First-principles data

## CrGdCl₆ [#5]
r2SCAN+U+rVV10 results
Bader volume averaged over Gd sites: 16.2 Å^3
Bader volume averaged over Cr sites: 9.1 Å^3
Bader volume averaged over Cl sites: 30.5 Å^3